Simulation summary

A neutral Sb vacancy (next to 3 Al and 1 In) in In2AlSb3 [P3m1] (24-atom cell, from the pure elements) was studied in DFT (PBEsol) (remark: doubtful), where its E_form equals 2.78 eV.

Within DFT (r2SCAN), a neutral vacant oxygen site (site 2 of 2) in monoclinic MnLi2O3 (supercell size: 36 atoms, reference: pure elements) (remark: doubtful: it includes the strain energy of another functional's geometry) is found to have an E_form of 3.62 eV.

Within AM05, a neutral Hf vacancy in HfO2 [Pca21] (24-atom cell, O-rich) (remark: doubtful: it includes the strain energy of another functional's geometry) is found to have an E_form of 5.44 eV.

A neutral S interstitial in CdZnSSe [P3m1] (36-atom cell, from the pure elements) was studied in DFT (r2SCAN) (remark: doubtful: it includes the strain energy of another functional's geometry), where its E_form equals 0.73 eV.

Within DFT (PBE), a neutral Sb interstitial in In3GaSb4 [P-43m] (32-atom cell, from the pure elements) (remark: doubtful) is found to have an E_form of 2.12 eV.

A neutral vacant nitrogen site in AlBNP [R3m] (supercell size: 28 atoms, reference: pure elements) was studied in optB88-vdW (remark: doubtful: it includes the strain energy of another functional's geometry), where its E_form equals 5.49 eV.

Within DFT (PBEsol), neutral gadolinium on the scandium site in Fe4ScGd [F-43m] (supercell size: 24 atoms, reference: pure elements) (remark: not the ground state) is found to have an E_form of 0.75 eV.

Within DFT (PBEsol), a neutral vacant oxygen site (next to 2 Ce and 2 Th) in CeTh2O6 [Immm] (supercell size: 36 atoms, reference: pure elements) is found to have an E_form of 4.48 eV.

A neutral native phosphorus interstitial in antifluorite Ir2P (in the phosphorus-rich limit, using a cell of 24 atoms) was studied in DFT (r2SCAN), where its E_form equals 2.49 eV.

Neutral silicon on the cobalt site in fluorite-type CoSi2 (in the silicon-rich limit, using a cell of 24 atoms) was studied in revPBE (remark: doubtful: it includes the strain energy of another functional's geometry), where its E_form equals 1.57 eV.

A neutral native niobium interstitial in SnNbS3Se [P3m1] (supercell size: 24 atoms, reference: pure elements) was studied in PBE+D3(BJ), where its E_form equals -0.31 eV.

Within PET-OMat-S (machine-learned potential), a neutral vacant cobalt site in Co4NbTa [F-43m] (supercell size: 24 atoms, reference: pure elements) is found to have an E_form of 1.88 eV.

Within PET-MAD-S 1.6 (machine-learned potential), a neutral Lu vacancy in LuCu5 [F-43m] (24-atom cell, Cu-rich) is found to have an E_form of 2.30 eV.

A neutral vacant gallium site (site 2 of 2) in GaLu3O6 [R-3] (supercell size: 40 atoms, reference: pure elements) was studied in revPBE+D3(BJ) (remark: doubtful: it includes the strain energy of another functional's geometry), where its E_form equals 8.96 eV.

Neutral yttrium on the lithium site in AgYLiP2 [P2/m] (supercell size: 30 atoms, reference: pure elements) was studied in DFT (PBEsol), where its E_form equals 0.60 eV.

Within DFT (PBEsol), a neutral vacant germanium site (site 3 of 3) in Si2CGe [Pmm2] (supercell size: 32 atoms, reference: pure elements) (remark: doubtful) is found to have an E_form of 1.05 eV.

A neutral vacant indium site in GaInO3 [R32] (supercell size: 40 atoms, reference: pure elements) was studied in DFT (PBE) (remark: doubtful: it includes the strain energy of another functional's geometry), where its E_form equals 7.35 eV.

A neutral vacant germanium site in SiGe [P6_3/mmc] (in the germanium-rich limit, using a cell of 32 atoms) was studied in DFT (PBEsol), where its E_form equals 3.05 eV.

Within DFT (r2SCAN), a neutral vacant cadmium site (next to 2 S and 2 Te) in Zn4Cd2S3Te3 [Cm] (supercell size: 36 atoms, reference: pure elements) is found to have an E_form of 2.14 eV.

A neutral vacant phosphorus site (site 4 of 6) in Al12P9Sb2As [Cm] (supercell size: 24 atoms, reference: pure elements) was studied in MS2 (remark: doubtful: it includes the strain energy of another functional's geometry), where its E_form equals 4.58 eV.

Within PET-OMAD-S (machine-learned potential), a neutral vacant chlorine site (next to 2 Ca and 2 Sn) in SnCa2PCl3 [P4/mmm] (supercell size: 28 atoms, reference: pure elements) is found to have an E_form of 3.07 eV.

A neutral O vacancy (site 4 of 4) in SiGe3O8 [C2] (24-atom cell, from the pure elements) was studied in DFT (r2SCAN), where its E_form equals 4.24 eV.

A neutral vacant molybdenum site in MoW [Cmmm] (in the molybdenum-rich limit, using a cell of 32 atoms) was studied in DFT (PBE), where its E_form equals 3.07 eV.

Neutral hydrogen in an interstitial position in rh-In2O3 (in the oxygen-rich limit, using a cell of 40 atoms) was studied in PW91 (remark: doubtful: it includes the strain energy of another functional's geometry), where its E_form equals 0.85 eV.